Computed values

vdW-DF-cx predicts that a v_Au^0 center in Pd5AuAs (P4/mmm) (28-atom cell) has a mean density of states in a window of roughly ±0.4 eV centred on E_F of 0.635 states/eV per atom.
r2SCAN+D3(BJ)-ATM gives a Sn_Ge center in Y5Ge3C (P63/mcm) (8.33% Sn) a mean density of states in a window of roughly ±0.4 eV centred on E_F of 0.454 states/eV per atom.